Calculated properties

Compound; System; Theory; Remark; Total cross section for ionization by electron impact at 10 eV [Å²]; Total cross section for ionization by electron impact at 12 eV [Å²]; Total cross section for ionization by electron impact at 15 eV [Å²]; Total cross section for ionization by electron impact at 20 eV [Å²]; Total cross section for ionization by electron impact at 30 eV [Å²]; Total cross section for ionization by electron impact at 50 eV [Å²]
gaseous InH3(NHMe2); name: (dimethylamine)trihydridoindium; binary-encounter-Bethe (BEB) theory on Hartree-Fock orbitals with an ωB97M-V threshold; not checked against measurements; 0.171; 1.01; 2.38; 5.11; 9.09; 12.5